Calculated properties

- O interstitial near the interface between HfO<sub>2</sub>/SiO<sub>2</sub> and Si<sub>0.5</sub>Ge<sub>0.5</sub>(001) strained to Si, located 0.1 Å into the amorphous SiO<sub>2</sub> film from interface 1, the upper (001) Si<sub>0.5</sub>Ge<sub>0.5</sub> surface, attached to 2 Si at charge 0 and to 2 Si at charge -2: r²SCAN (remark: one site in one model; one charge is only metastable; the defect moves or rebonds away from this site; not converged with the cell's size; the same calculation in HSE06 missed its lab check) transition level above valence band of Si0.5Ge0.5 (0/-1) 1.51 eV, transition level above valence band of Si0.5Ge0.5 (0/-2) 1.32 eV, transition level above valence band of Si0.5Ge0.5 (-1/-2) 1.12 eV
- B4 ZnO, Ga-N pair (GaZn–NO), charge 0, Cs symmetry, local vibrational mode: the highest of 4, mainly a stretch of Ga-N: PBEsol at r²SCAN's lattice (remark: its lab check passed, but had no case like this) harmonic wavenumber 709 cm-1
- monoclinic ZrO<sub>2</sub> (space group #14), Nb-vacancy pair (NbZr–VO), most stable configuration of each charge state: HSE06 (remark: the supercell may bias an open shell's anisotropy; not checked against measurements) lowest principal value of the elastic dipole (positive if it expands the crystal) (charge -1, Fermi level at the valence band top) -3.7 eV, middle principal value of the elastic dipole (positive if it expands the crystal) (charge -1, Fermi level at the valence band top) -2.0 eV, highest principal value of the elastic dipole (positive if it expands the crystal) (charge -1, Fermi level at the valence band top) 2.4 eV
- α-Al<sub>2</sub>O<sub>3</sub>(1-102) fluorinated to 8.2 terminal F and 8.2 bridging F per nm², etch step *AlF + *O + HF(g) + HF(g) → *AlF-F + *O-H + HF(g), where F is shared with Al (HF splitting its H-F bond over AlF and O, with a second HF as the proton's relay), at a site with one Al that starts bonded to O at 1.83, O at 1.85, O at 1.88, O at 1.94, O at 2.00 and F at 1.93 Å, 1.22 nm² cell: RPBE//r²SCAN+rVV10 (remark: not checked against measurements; a barrierless path may exist; a higher saddle may lie on the way; the barrier may be largely the molecule's release from another site; the saddle covers only a later part of the step; the surface is metastable, as it has a lower form) activation barrier (from the adsorbed state) 2.15 eV, transition-state energy (relative to the separated reactants) 0.90 eV
- bixbyite In<sub>2</sub>O<sub>3</sub> (space group #206), Cr on the In site (CrIn), charge +2, spin 1/2, on the In site with 6 O at a mean 2.19 Å, about C2 symmetry, nucleus: Cr with 6 O at 1.73 to 2.24 Å, part of the defect and with the most spin: HSE06 (remark: transition-metal guests' couplings missed their lab check; the orbital term is left out, and may be large) isotropic ⁵³Cr hyperfine coupling a 29.0 MHz, axial ⁵³Cr hyperfine coupling b (A∥ = a + 2b) 26.1 MHz
- bare Mo(110) slab, C atom (bonded to 3 H and C; C-C 1.51 Å; one of 3 alike) of intact adsorbed Hf(OEt)4, surface coverage 0.65 nm⁻²: r²SCAN on r²SCAN+rVV10 geometries Bader charge of C (ground state) 0.01 e, range of the initial-state C 1s shifts over the like atoms (highest less lowest) 0.22 eV
- fluorite CeO₂, Ag-for-Ce substitution, atoms exchanged with reservoirs of the pure elements: HSE06 (remark: a hybrid suits this metal reservoir poorly; not checked against measurements) formation energy with Fermi level in mid gap 13.56 eV, most stable charge with Fermi level in mid gap -1 e, formation energy with Fermi level at valence band top (charge +4) 8.71 eV, formation energy with Fermi level at valence band top (charge +2) 10.75 eV, formation energy with Fermi level at valence band top (charge -1) 15.37 eV, formation energy with Fermi level at valence band top (charge -3) 19.20 eV
- a shorted capacitor of polar (Pca21) Hf0.5Zr0.5O2 (001) between W(110) electrodes, 8 cation planes thick, ordered alloy, bcc W strained to fit the film, abrupt single-domain model, polarization counted from cubic fluorite, with Sr in place of all the outermost cations and 1 O removed for each outermost cation at its top interface, polarized toward the top interface, planes counted from the interface that the polarization points away from: r²SCAN+rVV10 (remark: not checked against measurements; the film became distorted at an interface) mean cation Bader charge in cation plane 1 2.46 e, mean cation Bader charge in cation plane 2 2.67 e, mean cation Bader charge in cation plane 3 2.67 e, mean cation Bader charge in cation plane 4 2.67 e, mean cation Bader charge in cation plane 5 2.67 e, mean cation Bader charge in cation plane 6 2.66 e
- amorphous InGaZnO_x (In/Ga/Zn molar ratio 2/3/1), O atom (bonded to 2 In and 1 Ga; 2.58 Å from the defect) at an O vacancy with one H 2.0 Å away (charge -1; as H on metal; the missing O was bonded to 1 In and 2 Ga; the metals nearest to the vacant site are In at 1.5 Å, Ga at 2.0 Å, Ga at 2.6 Å, Zn at 3.3 Å and Ga at 3.4 Å): HSE06 on r²SCAN geometries (remark: such values missed their lab check; a learned potential made the glass; it may ionize in a larger cell; metals trap two of the electrons, and in HSE06 such forms are almost never as stable as charge +1) quadrupole coupling C_Q of ¹⁷O 5.33 MHz
- C_Si + F near the 4H-SiC/SiO<sub>2</sub> interface (polar faces), distance from interface 1 5.8 Å, within 4H-SiC, (0001) Si-face in contact with SiO<sub>2</sub>: HISS (remark: one site in one model; not checked against measurements) passivation reaction energy (negative if exothermic) exchanging atoms with F2 molecules (Fermi level at mid-gap of 4H-SiC) 0.96 eV, passivation reaction energy (negative if exothermic) from HF, releasing 1/2 H2 (Fermi level at mid-gap of 4H-SiC) 4.00 eV
- amorphous InZnO_x (In/Zn = 1/2), O atom (bonded to 3 In and 1 Zn; to 2 In and 2 Zn without the defect; 2.63 Å from the defect) at interstitial H (charge -1; as H on metal; nearest metals Zn at 1.9 Å, In at 1.9 Å, Zn at 1.9 Å, Zn at 3.2 Å and Zn at 3.2 Å): LAK on r²SCAN geometries (remark: such values missed their lab check; a learned potential made the glass; usually not the lowest form at this charge; includes a lasting rearrangement of the glass) quadrupole coupling C_Q of ¹⁷O 1.97 MHz
- amorphous InZnO_x (In/Zn = 1/5), O atom (bonded to 4 Zn; 3.59 Å from the defect) at interstitial H (charge +1; as a hydroxyl; nearest metals Zn at 2.2 Å, Zn at 2.4 Å, Zn at 2.4 Å, Zn at 2.7 Å and In at 2.7 Å): r²SCAN (remark: not checked against measurements; a learned potential made the glass; includes a lasting rearrangement of the glass; without the cell's charged background, about 0.2 eV higher per unit of positive charge; with the core hole its sign may differ) initial-state O 1s binding-energy shift (relative to its element's mean in the defect-free film) 0.27 eV, initial-state O 1s binding-energy shift (relative to the same atom without the defect) 0.33 eV
- C (space group #227), B-N pair (BC–NC), charge -1, spin 1/2, about Cs symmetry, nucleus: C with 4 C at 1.53 to 1.54 Å, 3.74 Å from the atom with the most spin, mean of 2 alike: HSE06 isotropic ¹³C hyperfine coupling a 12.9 MHz, axial ¹³C hyperfine coupling b (A∥ = a + 2b) 1.04 MHz, net spin on the atom (in its Voronoi cell) 0.009 electrons, net s spin on the atom (in its PAW sphere) 0.002 electrons, net p spin on the atom (in its PAW sphere) 0.004 electrons
- MgO (space group Fm-3m), Zn on Mg's site, charge +1, spin 1/2, about D2h symmetry, nucleus: O with 1 Zn at 2.02 Å and 5 Mg at 2.13 to 2.23 Å, with the most spin, mean of 2 alike: HSE06 principal ¹⁷O hyperfine value (smallest in size) 12.6 MHz, principal ¹⁷O hyperfine value (middle in size) 12.7 MHz, principal ¹⁷O hyperfine value (largest in size) -103 MHz, core-polarization part of the isotropic ¹⁷O hyperfine coupling 32.7 MHz
- 2H-MoSe<sub>2</sub> (space group P63/mmc) doped with 2.0×10²¹ cm⁻³ iodine occupying 6.25% of the selenium sites, layered bulk, periodic dopants (q = 0), undoped r2SCAN+rVV10 cell, w/o SOC: r²SCAN on r²SCAN+rVV10 geometries (remark: not checked against measurements) computed band gap of the undoped host 0.998 eV
- reaction Cu(hfac)2* + H* → Cu(hfac)* + Hhfac* on Al/Cu-terminated η2-CuAl(001) (axes b < c < a), Hhfac: hexafluoroacetylacetone (enol), hfac: hexafluoroacetylacetonate: harmonic transition-state theory on r²SCAN+rVV10//rev-vdW-DF2 (remark: the same calculation in rev-vdW-DF2 missed its lab check on barriers) log10 of the forward rate constant in s⁻¹ (200 °C, per site at unit coverages) -3.8, log10 of the forward rate constant in s⁻¹ (300 °C, per site at unit coverages) -0.8, log10 of the forward rate constant in s⁻¹ (400 °C, per site at unit coverages) 1.4, log10 of the backward rate constant in s⁻¹ (300 °C, per site at unit coverages) -9.0
- amorphous Ga2O3, O atom (bonded to 3 Ga; 1.82 Å from the defect) at an O vacancy (charge +2; the missing O was bonded to 3 Ga; nearest metals Ga at 1.7 Å, Ga at 2.1 Å, Ga at 2.8 Å, Ga at 3.1 Å and Ga at 3.6 Å): LAK on r²SCAN geometries (remark: such values missed their lab check; a learned potential made the glass; includes a lasting rearrangement of the glass) quadrupole coupling C_Q of ¹⁷O 6.25 MHz
- (110)-oriented CuCl surface, reaction Cu* + Cl* + HCOOH(g) → Cu(HCOO)* + HCl(g) at a top Cu atom (originally bonded to 3 Cl), lateral cell area of 1.60 nm²: ωB97M-V//r²SCAN+rVV10 (remark: not checked against measurements; the whole slab distorted, so it may not be the real surface) reaction energy of the ligand's uptake 1.01 eV
- HCOOH* → HCOO* + H* step on an Ru(0001) slab with 3.1 Me-amd per nm² already adsorbed, 1.59 nm² cell, Me-amd: N,N'-dimethylacetamidinate: rev-vdW-DF2 (remark: this method missed its lab check on clean surfaces' barriers) activation barrier from the adsorbed reactant 0.07 eV, reverse activation barrier from the separately adsorbed products 1.18 eV
- amorphous InGaZnO_x (In/Ga/Zn molar ratio 3/1/2), O atom (of those within 4 Å) whose 1s level changes most at an O vacancy holding two H (charge 0): HSE06 on r²SCAN geometries (remark: such values missed their lab check; a learned potential made the glass; some sites include a lasting rearrangement of the glass) size of the quadrupole coupling C_Q of ¹⁷O (mean over 8 sites) 3.65 MHz, size of the quadrupole coupling C_Q of ¹⁷O (lowest of 8 sites) 1.69 MHz, size of the quadrupole coupling C_Q of ¹⁷O (highest of 8 sites) 6.22 MHz, scatter (1σ) of the size of the quadrupole coupling C_Q of ¹⁷O (over 8 sites) 1.53 MHz
- SiO<sub>2</sub> on Si<sub>0.5</sub>Ge<sub>0.5</sub>(001) biaxially strained to the Si lattice constant, Si atom (bonded to 3 O at 1.62 to 1.66 Å and 1 Si at 2.47 Å; 1.3 Å from the defect's centre; 5.6 Å into the amorphous SiO2 from the interface) at an O vacancy (charge 0; 5.6 Å into the amorphous SiO2 from the interface) in a stack: PBEsol ΔSCF on HSE06 geometries (remark: atoms' shifts narrowly missed their lab check; one small model of the interface; the alloy is an ordered stand-in; a final state kept from drawing electrons into an empty level; the frozen core made Si's shifts 12% too large in test molecules) core-level Si 2p binding-energy shift (relative to the same atom without the defect) -0.52 eV, initial-state part of the Si 2p shift (relative to the same atom without the defect) -0.04 eV, final-state (screening) part of the Si 2p shift (relative to the same atom without the defect) -0.48 eV
- polar orthorhombic (Pca21) Hf0.5Zr0.5O2 with La on 6.25% of the cation sites and Cl on 3.12% of the anion sites, stress-free, one quasi-random Hf15Zr15La2O62Cl2 cell, uniform polarization reversal through the tetragonal structure: LDA (remark: not checked against measurements; the tetragonal structure is distorted) switching barrier 101.7 meV per formula unit, energy of the reversed state relative to the start, with the dopants left in place 40.7 meV per formula unit, spontaneous polarization (half the charge switched along c) 54.3 μC/cm²
- luzonite Ga<sub>3</sub>AlAs<sub>4</sub> (space group #215), Ag on the Al site (AgAl), ordered alloy: r²SCAN Bader charge of the Ag atom (defect charge -1) 0.08 e, Bader charge of the Ag atom (defect charge -2) 0.04 e
- reaction 5 MoBr4(g) + 29/3 SiH3CH3(g) → Mo5Si3(s) + 20/3 SiBr3CH3(g) + 13 H2(g) + 3 CH4(g): r²SCAN+rVV10//rev-vdW-DF2 (remark: this method missed its lab check, putting depositions too far uphill) electronic reaction energy -15.88 eV, reaction free energy with each gas at 1 bar (200 °C) -18.76 eV, reaction free energy with each gas at 1 bar (300 °C) -19.31 eV, reaction free energy with each gas at 1 bar (400 °C) -19.88 eV
- p(2×2) buckled-dimer model of the bare Si<sub>0.5</sub>Ge<sub>0.5</sub>(100) surface, one impact of a neutral 5 eV H atom, incidence: normal, impact parameters: 0.80 Å (first-layer Ge) and 1.81 Å (Ge, 1.5 Å deep), slab temperature: 0 K, depth origin: topmost host atom, positive downward: r²SCAN molecular dynamics (remark: one trajectory, not a mean) depth of the projectile (at 10.4 fs) -0.54 Å, depth of the projectile (at 12.3 fs) -0.53 Å, depth of the projectile (at 18.4 fs) -0.45 Å, depth of the projectile (at 23.8 fs) -0.31 Å, depth of the projectile (at 31.4 fs) -1.05 Å, depth of the projectile (at 37.5 fs) -1.84 Å
- V_O near the interface of HfO<sub>2</sub>/SiO<sub>2</sub> on Si<sub>0.75</sub>Ge<sub>0.25</sub>(001) pseudomorphically strained to Si, 0.3 Å into the Si0.75Ge0.25 from interface 1, the upper (001) face of Si0.75Ge0.25 against SiO2, total charge 0, reaction: Si-Si + H2O → Si-OH + H-Si: HISS (remark: one path at one site in one model; the molecule starts bonded to another atom; not checked against measurements) energy of the initial state relative to the neutral site alone and H2O in the gas -1.58 eV
- distorted form of the adsorbate-free c-TaN(100) surface, N atom (bonded to C and W, and to Ta of the surface) of intact adsorbed W(NtBu)2(NMe2)2, surface coverage 0.65 nm⁻²: r²SCAN ΔSCF on r²SCAN+rVV10 geometries (remark: its lab check passed, but had no case like this; the thin slab distorts; the surface is metastable, as it has a lower form; the slab is probably too thin, so it may be 0.4 eV off; at best metastable, as a reacted form is lower; a bond of the surface opens) core-level N 1s binding energy (from the Fermi level, calibrated to one measured line) 397.66 eV, core-level N 1s binding-energy shift (relative to the substrate's own line) -0.76 eV, initial-state part of the N 1s shift (relative to the substrate's own line) -0.99 eV, final-state (screening) part of the N 1s shift (relative to the substrate's own line) 0.23 eV
- polar orthorhombic (Pca21) HfO2 with Y on 6.25% of the cation sites and compensating vacancies on 1.56% of the O sites, (111) film at 0% biaxial strain, one quasi-random Hf30Y2O63 cell, uniform polarization reversal through the tetragonal structure: r²SCAN (remark: the same calculation in r2SCAN+rVV10 missed its lab check; real films switch at far lower fields) intrinsic coercive field from the path's steepest slope (forward) 14.5 MV/cm, intrinsic coercive field from the path's steepest slope (backward) 13.2 MV/cm
- adsorbate-free Ir(111) surface, ordered monolayer of the thiol C2H6S (R-SH → RS* + ½ H2, R = ethyl), surface density 4.49 molecules per nm², 2 in each cell: BEEF-vdW on rev-vdW-DF2 geometries (remark: this kind of calculation missed its lab check; such changes were mostly too negative) change in work function on coating -1.94 eV
- C1 Mo2 (space group #60), ζ-Fe<sub>2</sub>N type, a < c < b, (010)[100] shear, other stresses relaxed: r²SCAN (remark: not checked against measurements; in r2SCAN an instability sets in before the peak) engineering shear strain at the peak stress 24.5 %
- amorphous InZnO_x (In/Zn = 5/1), In atom (bonded to 6 O; 3.92 Å from the defect) at an O vacancy with one H 2.8 Å away (charge -1; as H on metal; the missing O was bonded to 3 In; the metals nearest to the vacant site are In at 1.5 Å, In at 1.9 Å, In at 2.3 Å, In at 2.8 Å and In at 3.4 Å): r²SCAN (remark: such values missed their lab check, which had only other elements; a learned potential made the glass; metals trap two of the electrons, and in HSE06 such forms are almost never as stable as charge +1) quadrupole coupling C_Q of ¹¹⁵In 166 MHz, field-gradient asymmetry η 0.42
- (11-20)-oriented 4H-SiC with its surface capped by H atoms, neutral S atom on C's site, periodic cell with a 1.07 nm² cross section: HSE06-D3(BJ)//r²SCAN+rVV10 (remark: its k-points omit Γ, so the gap may be too wide) computed gap of the thin slab with its surface states (with S in the second atomic layer) 1.57 eV, highest occupied level of the slab (with S in the second atomic layer, relative to vacuum) -4.23 eV, lowest unoccupied level of the slab (with S in the second atomic layer, relative to vacuum) -2.66 eV, computed gap of the thin slab with its surface states (with S in the third atomic layer) 1.39 eV, highest occupied level of the slab (with S in the third atomic layer, relative to vacuum) -3.22 eV, lowest unoccupied level of the slab (with S in the third atomic layer, relative to vacuum) -1.84 eV